Simulation summary

At the r2SCAN+rVV10 level, the reaction Et2S → C4H9S* + H* (by C-H scission; Et2S = diethyl sulfide) on bare Mo(110) (1.12 nm² cell) shows a Bader charge of the reacting Mo atom at the transition state of 0.22 e, a Bader charge of the reacting C atom at the transition state of -0.26 e and a Bader charge of the reacting H atom at the transition state of -0.12 e. At the r2SCAN+rVV10 level, the reaction O-H* + (O)2MoCl3* → (O)3MoCl2* + HCl (later ligand exchange; following O-H* + MoCl5 → O-MoCl4* + HCl and then O-H* + O-MoCl4* → (O)2MoCl3* + HCl; the grafted Mo is bonded to two O of the surface) on non-crystalline SiO₂ with 4.1 surface OH per nm² (1.45 nm² cell) (remark: one patch of a glass that a learned potential made) shows a Bader charge of the reacting Mo atom at the transition state of 2.40 e and a Bader charge of the reacting Cl atom at the transition state of -0.49 e. At the r2SCAN+rVV10 level, the reaction MoF6 → MoF5* + F* at a full inhibitor layer of butanethiol (bound by BuSH → C4H9* + S* + ½ H2; 2.7 per nm²) on pristine W(110) (1.48 nm² cell) (remark: an unconfirmed saddle; its electronic state is in doubt; the inhibitors move aside, over an unknown barrier) shows a Bader charge of the reacting Mo atom at the transition state of 2.62 e and a Bader charge of the reacting F atom at the transition state of -0.69 e.